{"compound": "pristine RuAl (110) facet", "system": "surface Ru atom (bonded to 6 Al and 4 Ru, and to 2 C of the adsorbate; 0.1 Å above the adsorbate-free surface's top heavy atom; one of 2 alike) beside intact adsorbed HfCp(NMe2)3, coverage = 1.00/nm2", "method": "r2SCAN+rVV10", "remark": "partly dissociated, with a bond stretched by over 18%; at best metastable, as a reacted form is lower", "smallest bond length d(Ru–Al) [Å]": 2.54, "maximum bond distance r_max(Ru–Al) [Å]": 2.66, "shortest Ru–Ru bond length [Å]": 2.99, "longest Ru–Ru bond length [Å]": 3.07, "shortest surface–adsorbate Ru–C distance [Å]": 2.18, "longest Ru–C bond length to the adsorbate [Å]": 2.24}